Q: What does PBE give for NbZr3O8 (I4/mmm) (external pressure of 6 GPa)?
A: The mean density of states in a window of roughly ±0.4 eV centred on EF is 0.334 states/eV per atom.

Task: estimate the PBE result for CoNi2TeO6 (R3) (+1.5% biaxial strain in the (0001) plane).
Answer: perpendicular strain ε⊥ along the (0001) normal -1.508 %

Q: What does PBEsol give for Co3Al2GeO8 (Imm2) (uniaxial [100] strain of -2.25%)?
A: The cell volume per atom is 9.5 Å3/atom.

Q: What does revPBE give for ordered RuGe0.25Si0.75 (R3) (fixed Co4GeSi3 cell) (remark: doubtful: the gap is so narrow that the bands may be crossed or inverted)?
A: The calculated band gap is 0.13 eV.

Task: estimate the GFN1-xTB (tight binding) result for ordered Ga0.125Al0.875P (Pm) (uniaxial [010] strain of +2%).
Answer: elastic strain energy 2.611 meV per atom and uniaxial tensile stress (negative in compression) 1.874 GPa

Q: What does LDA give for AlB5As6 (Amm2) (remark: doubtful: it includes the strain energy of another functional's geometry)?
A: The formation energy per atom is 0.51 eV atom⁻¹.

Q: What does PBE+D3(BJ) give for ZrSSe (P-3m1)?
A: The bulk modulus K is 37 GPa.

Task: estimate the MS2 result for ordered Cd0.5Zn0.5Te (P-4m2) (uniaxial [001] strain of -0.8%).
Answer: electron effective mass 0.09 m₀

Q: What does PBE give for ordered Sn0.125Si0.875 (Pm) (under biaxial strain of -1.5% in the (001) plane)?
A: The a-axis lattice constant is 7.818 angstrom, the cell parameter along the b axis is 3.904 angstrom, the c-axis lattice parameter is 12.00 angstrom, the ρ is 3.023 g/cm3, the average distance from each atom to its closest neighbor is 2.380 angstrom and the minimum first-shell distance around Sn is 2.535 angstrom.

Task: estimate the WC result for ordered Ga0.875Al0.125P (P3m1).
Answer: calculated band gap 1.33 eV

Task: estimate the PBE+D3 result for thortveitite-type indium disilicate.
Answer: electron effective mass 0.35 m₀

Q: What does PBE give for tetragonal iron disilicide?
A: The mean density of states in a window of roughly ±0.2 eV centred on EF is 0.360 states/eV per atom.

Q: What does PET-OMat-S (machine-learned potential) give for BaCaZr2O6 (P4/mmm) (external pressure of 2 GPa)?
A: The cell volume per atom is 14.5 Å3/atom.

Q: What does PBE+D3(BJ) give for ZnSnO2 (I4mm)?
A: The formation energy per atom is -1.33 eV atom⁻¹.

Q: What does GW (G0W0@PBE) give for ordered Ge0.5Si0.5O2 (F-43m)?
A: The calculated band gap is 7.37 eV.

Q: What does WC give for potassium calcium fluoride fluoroperovskite (Pm-3m) (remark: doubtful)?
A: The directional harmonic mean hole mass ⟨1/mh*⟩⁻¹ is 3.848 m₀.